Q: What does rev-vdW-DF2 give for Ru(dmbd)(CO)3 adsorbed on Ru(0001) precovered with 0.6 dmbd per nm² (1.59 nm² cell, dmbd: 2,3-dimethylbutadiene) (remark: this method missed its lab check on clean surfaces; a ligand is bound by another atom than usual)?
A: The adsorption energy E_ads (negative = bound) is -3.73 eV.

Task: estimate the LAK on r2SCAN geometries result for an In atom (bonded to 5 O at 2.09 to 2.31 Å) in amorphous InGaZnO4 (cooled at 3 K/ps) (defect-free, quenched sample 5) (remark: such values missed their lab check, which had only other elements; a learned potential made the glass).
Answer: ¹¹⁵In C_Q -142 MHz

Q: What does r2SCAN-D4//ωB97X-D3(BJ) give for the addition reaction WOF4 + H2 → WH(OH)F4 in the gas phase (remark: not checked against measurements)?
A: The enthalpic barrier at 298 K from infinitely separated reactants along the singlet reaction path is 181.2 kJ/mol.

Q: What does HSE06 on r2SCAN geometries give for an In atom (bonded to 6 O; 3.83 Å from the defect) at an O vacancy holding one H (charge -1; as H on metal; the missing O was bonded to 1 In, 1 Ga and 2 Zn; nearest metals In at 1.4 Å, In at 2.1 Å, In at 2.1 Å, Zn at 3.0 Å and Ga at 3.4 Å) in amorphous In-Ga-Zn oxide (In:Ga:Zn = 4:2:3) (remark: such values missed their lab check, which had only other elements; a learned potential made the glass; metals trap two of the electrons, and in HSE06 such forms are almost never as stable as charge +1)?
A: The ¹¹⁵In C_Q is -291 MHz.

Task: estimate the PBEsol on rescaled r2SCAN geometries (VASP) result for B interstitial at the (111) intrinsic stacking fault in silver (Ag) in Fm-3m (remark: not checked against measurements).
Answer: defect–fault interaction energy at the energetically preferred fault site, negative if attractive -0.158 eV

Q: What does r2SCAN+rVV10 on r2SCAN geometries give for Zn interstitial in a-MgAl2O4 (charge +1, Fermi level at mid-gap, mean over cells' lowest sites) (remark: not checked against measurements; a learned potential made the glass)?
A: The formation energy in the Zn-rich limit (bulk Zn reference) is 1.40 eV and the solution energy relative to a free Zn atom is -0.28 eV.

Q: What does DFT (PBEsol) give for a P(Al) center in aluminum arsenide (AlAs) (charge +2)?
A: The isotropic on-site force constant of P is 11.0 eV/Å².

Task: estimate the hybrid DFT (HSE06) result for near-interfacial V_O in an amorphous Al2O3/SiO2 bilayer, both layers amorphous (1.2 Å into the amorphous Al2O3 from interface 1, at a site bonded to 3 Al) (remark: one site in one model; a metastable level; this method missed its lab check; includes rebonding).
Answer: vertical transition level relative to the a-Al2O3 valence band maximum, q = +1 → 0 5.08 eV, E_rel (q: +1 → 0, after the vertical transition) 1.67 eV, vertical transition level relative to the a-Al2O3 valence band maximum, q = 0 → +1 1.61 eV, E_rel (q: 0 → +1, after the vertical transition) 1.79 eV and mass-weighted atomic displacement on charge capture or emission, ΔQ (+1/0) 6.4 amu^½ Å

Q: What does r2SCAN+rVV10 give for a neutral Sn atom on Ga's site in clean GaN(10-10) (1.32 nm² cell) (remark: this method missed its lab check; the reference has a trapped carrier, so it depends on that one's depth)?
A: The ΔE_seg(L6→L1, the top layer), negative for favourable segregation is -1.83 eV, the ΔE_seg(L6→L2), negative for favourable segregation is -0.82 eV, the segregation energy from the 6th to the 3rd atomic layer, negative if favorable is -0.32 eV and the energy of the atom in the fourth layer relative to the sixth layer is -0.28 eV.

Q: What does rev-vdW-DF2 give for the reaction CHC* → CH* + C* on Co/Si-terminated CoSi(100) precovered with 12.8 Si per nm² (1.17 nm² cell) (remark: the barrier may be too high, as the path starts above the reactants' lowest state)?
A: The C–C distance at the transition state (breaking bond) is 2.30 Å, the ν‡ (magnitude of the imaginary frequency, fixed slab) is 377 cm-1, the Bader charge on the adsorbate in the transition state (net) is -3.31 e and the ZPE difference between transition state and initial state is -0.09 eV.

Task: estimate the ωB97M-V/SMD//B3LYP-D4 result for the aqueous cleavage of the Si-N bond of Si(NH2)3-N(SiH3)2 (a cluster model of silicon nitride) by acetic acid (3 further explicit waters, etchant at 1 mol/L, associative path) (remark: this method missed its lab check).
Answer: Gibbs free energy of the third intermediate (adduct) relative to the separated reactants at 25 °C -15.4 kJ/mol, ΔG_TS4 relative to the sum of the isolated reactants (Si-N scission, T = 25 °C) 61.0 kJ/mol and free energy of the product complex with respect to the isolated reactants at 25 °C -40.8 kJ/mol

Task: estimate the r2SCAN+rVV10 with PBEsol's Born charges and ε∞ result for perovskite SrHfO3 with 1 Sr vacancy and 1 O vacancy in 8 formula units (lowest arrangement found, stress-free, space group Pm, pseudocubic axes a ≤ b ≤ c, single domain at 0 K and fixed strain) (remark: this method missed its lab check).
Answer: minimum eigenvalue of the total (electronic + ionic) dielectric tensor 20.9, intermediate principal static dielectric constant 24.2 and largest eigenvalue of the static dielectric tensor 29.1

Task: estimate the DFT (r2SCAN) result for Si substituting for Ru at the coincidence interface of RuAl(110) with Ti-terminated TiN(111) (one solute atom per 1.64 nm², matched at 13:21 surface cells, rotated by 11.3°, TiN strained by 1.7% and -1.2%) (remark: not checked against measurements; an idealized interface, with no sites tried inside the TiN; the conductor would break within itself first).
Answer: bulk-to-free-surface segregation energy of a substitutional solute, bulk RuAl to RuAl fracture surface (negative ⇒ segregation favoured) -1.54 eV

Q: What does rev-vdW-DF2//r2SCAN+rVV10 give for the etch step (*Si)GeBr3 + H(g) → *Si• + GeHBr3(g) (H• breaking the last Ge-Si back bond, from the Ge side) on Si(111), with one H on each top Si atom (1.15 nm² cell) (remark: not checked against measurements)?
A: The pre-reaction adsorption energy, negative for a bound state is -0.05 eV and the E_rxn, isolated reactants to isolated products is -0.54 eV.

Q: What does B2GP-PLYP-D3(BJ)//ωB97X-D3(BJ) give for gaseous GaFI (name: fluoroiodogallium) (remark: not checked against measurements)?
A: The vertical ionization energy is 8.97 eV, the AIE is 8.06 eV and the AEA is 3.01 eV.

Task: estimate the HSE06 ΔSCF result for an added N atom (bonded to 4 Al at 1.80 to 1.99 Å; 5.3 Å into the amorphous Al2O3 from the interface) at an O vacancy with added N (charge -1; 5.3 Å into the amorphous Al2O3 from the interface) in a stack of amorphous Al2O3 on amorphous In3GaZn2O8 (remark: atoms' shifts narrowly missed their lab check; one small model of the interface).
Answer: ECL(N 1s) − E_VBM(a-In3GaZn2O8) on a binding-energy scale calibrated to one measured line 392.78 eV

Task: estimate the optB88-vdW//r2SCAN+rVV10 result for the reaction [C5H7O2]* + MoOF4 → F* + [C5H7O2]MoOF3* at a full inhibitor layer of acetylacetone (enol) (bound by Hacac → C5H7O2* + ½ H2; 3.4 per nm²) on bare TiN(100) (1.78 nm² cell) (remark: not checked against measurements).
Answer: transition-state energy relative to the separated reactants 0.01 eV and ΔEr for forming the adsorbed products from the non-interacting reactants -0.83 eV

Q: What does ωB97X-D3(BJ) give for gaseous SeCl(OEt) (name: chloro(ethoxo)selenium)?
A: The zero-point vibrational energy is 1.969 eV.

Q: What does r2SCAN on HSE06 geometries give for the (Ge(Al)–Va(Al)) defect complex in alpha-alumina in R-3c (charge 0, spin 1, about C1 symmetry, nucleus: O with 3 Al at 1.77 to 1.85 Å, 3.11 Å from the atom with the most spin) (remark: the ground state is unsure; in a test radical the isotropic part was over 25% off the all-electron value)?
A: The isotropic hyperfine interaction with the oxygen-17 nucleus is -12.0 MHz and the oxygen-17 anisotropic hyperfine constant b, defined by A∥ = a + 2b is -10.2 MHz.

Task: estimate the r2SCAN + spin-orbit coupling + Boltzmann transport with a constant relaxation time result for LuGe2 in Cmcm (r2SCAN structure, axes c < a < b) (remark: the same calculation in r2SCAN missed its lab check on Hall coefficients for a constant mean free path; so anisotropic that a polycrystal's value can lie far from the mean).
Answer: low-field ordinary Hall constant at 295 K for a field applied along the a direction (positive if hole-like) 1.12 ×10⁻¹⁰ m³/C, normal Hall coefficient at 295 K (low field along b, negative for n-type conduction) -0.055 ×10⁻¹⁰ m³/C, RH (ordinary, B → 0, B ∥ c, T = 295 K, negative if electron-like) 2.63 ×10⁻¹⁰ m³/C and ordinary RH at 295 K (low-field limit, directional average, negative if electron-like) 1.23 ×10⁻¹⁰ m³/C

Task: estimate the one-shot HSE06 on r2SCAN+rVV10 orbitals and geometries result for an unsupported (111) nanosheet comprising 5 cationic layers of m-ZrO2 (P21/c) (with 4 HF taken up on each face per 49 Å² cell) (remark: not checked against measurements).
Answer: surface energy σ (mean of both faces, relative to the crystal and free HF at 0 K) -0.78 J/m², E − E_ref (ref.: bulk monoclinic P21/c with isolated HF at 0 K) -241.8 meV per cation and reaction energy per HF taken up by the bare film (negative if exothermic) -1.562 eV

Q: What does ωB97M-V/SMD//B3LYP-D4 give for the Si–N bond-breaking reaction between H2SO4 and Si(NHSiH3)2F-NHSiH3 (silicon nitride in the cluster approximation) under aqueous conditions (3 further explicit waters, etchant at 1 mol/L, its parts already together, associative path) (remark: this method missed its lab check; the change with temperature is unreliable; another path, with a much lower barrier, may be taken instead; ωB97M-V's Si-N barriers are far below those from measured etch rates)?
A: The activation free energy at 80 °C (largest rise from the reactants or any earlier minimum) is 31.9 kJ/mol, the decadic logarithm of the Eyring–Polanyi rate per bond in s⁻¹ at 80 °C with the pre-formed etchant complex at 1 mol dm⁻³ is 8.2, the activation free energy at 160 °C (largest rise from the reactants or any earlier minimum) is 47.1 kJ/mol and the decadic logarithm of the Eyring–Polanyi rate per bond in s⁻¹ at 160 °C with the pre-formed etchant complex at 1 mol dm⁻³ is 7.3.

Q: What does ωB97M-V//ωB97X-D3(BJ) give for gaseous Mo(NH3)⁻ (sextet, anion of: amminemolybdenum) (remark: the ion is at best metastable)?
A: The electronic energy of the octet relative to the sextet is 0.41 eV.

Task: estimate the hybrid DFT (HSE06) result for interstitial H next to interstitial H in HfSiO4 in I41/amd (in its lowest form at each charge) (remark: the pair may not be bound; not checked against measurements).
Answer: (+2/0) charge transition level above the VBM at -1.5% hydrostatic volume change 3.842 eV, (+2/0) charge transition level above the VBM at +1.5% hydrostatic volume change 3.860 eV, (+2/0) charge transition level above the VBM at -2% biaxial strain in the (001) plane 3.880 eV, (+2/0) charge transition level above the VBM at +2% biaxial strain in the (001) plane 3.806 eV, CTL (+2/0) from the valence band edge at -1% strain, [100] uniaxial loading, most favourable orientation 3.892 eV and CTL (+2/0) from the valence band edge at +1% strain, [100] uniaxial loading, most favourable orientation 3.877 eV

Q: What does B2GP-PLYP-D3(BJ)//ωB97X-D3(BJ) give for gaseous InH2I (name: dihydridoiodoindium) (remark: not checked against measurements; probably a little low, as the bonds to iodine come out too short)?
A: The vertical first electron affinity is 0.50 eV and the vertical detachment energy (VDE) of the anion is 1.96 eV.

Task: estimate the PBEsol on r2SCAN geometries result for Na on Ta's site in amorphous TaN (mean over sites) (remark: not checked against measurements; a learned potential made the glass).
Answer: formation energy of the substitutional atom, bulk Na and Ta references 1.89 eV

Task: estimate the r2SCAN+rVV10 result for the reaction Si-O + H2O → Si-OH + H-O of one molecule with one Si-O bond in amorphous SiO2 (low density) (at one 1.61 Å bond picked as typical, with the attacked Si bonded to 4 O, and the leaving O to 2 Si at an angle of 146° to the bond) (remark: barely checked against measurements; the glass is a bond-switching model; probably about 0.2 eV too low, to judge by coupled cluster on molecules).
Answer: reaction barrier measured from the free molecule and the empty glass 1.18 eV and activation energy Ea from the lowest-energy pre-reaction state at the bond 1.58 eV

Q: What does r2SCAN-D4/SMD//B3LYP-D4 give for the aqueous cleavage of the Si-N bond of Si(OH)3-NHSi(CH3)3 (a cluster model of SiCN) by F⁻ (3 further explicit waters, etchant at 1 mol/L, associative path) (remark: this method missed its lab check)?
A: The Gibbs free energy of the reactant complex relative to the separated reactants at 25 °C is 5.2 kJ/mol, the relative Gibbs energy of intermediate 1 (adduct, 25 °C, separated reactants = 0) is 37.9 kJ/mol, the ΔG(separated reactants → TS2) at 25 °C (H transfer) is 53.1 kJ/mol, the Gibbs free energy change from the separated reactants to the second intermediate, an adduct, at 25 °C is 42.7 kJ/mol, the TS3 free energy referenced to the free reactants (H transfer, 25 °C) is 39.3 kJ/mol and the Gibbs free energy of the third intermediate (adduct) relative to the separated reactants at 25 °C is 32.4 kJ/mol.

Task: estimate the DFT (r2SCAN) result for O at the asymmetric 61.9° grain boundary (1 -5 5)/(-7 -1 1) (Σ17) in bcc Mo (lowest arrangement found, 5.64 solute atoms per nm²) (remark: a lower structure may exist).
Answer: shortest O-Mo contact 2.03 Å, mean Bader charge on solute O -1.19 e and average Voronoi volume of the O solute atoms 11.7 Å³

Task: estimate the DFT (LDA) result for w-GaN:B with B at 8.33% of cation sites ((0001) film at 0% biaxial strain, one quasi-random Ga44B4N48 cell, single domain) (remark: the same calculation in r2SCAN+rVV10 missed its lab check).
Answer: piezoelectric charge constant d33,f of a clamped film, perpendicular to the film plane 1.61 pm/V

Task: estimate the ωB97M-V/C-PCM//B3LYP-D4 result for Si-H bond breaking by aqueous OH⁻ etchant on silicon (Si(SiH3)(OH)2-H cluster model) (3 further explicit waters, etchant at 1 mol/L, associative path) (remark: this method missed its lab check).
Answer: Gibbs free energy of the reactant complex relative to the separated reactants at 25 °C -12.8 kJ/mol, G(TS1) − G(separated reactants) for Si–O formation at 25 °C 26.2 kJ/mol, relative Gibbs energy of intermediate 1 (adduct, 25 °C, separated reactants = 0) 2.5 kJ/mol, Gibbs free energy of TS2 (Si–H bond cleavage) relative to the separated reactants at 25 °C 24.9 kJ/mol, ΔG of the second intermediate vs. separated reactants (bond broken, new group bound to the center, 25 °C) -4.9 kJ/mol and TS3 free energy referenced to the free reactants (H transfer, 25 °C) 1.6 kJ/mol

Task: estimate the rev-vdW-DF2 result for an adatom of F on free-standing monolayer antimonene (buckled honeycomb) (remark: not checked against measurements).
Answer: zero-charge defect formation energy, F2 gas reservoir -2.26 eV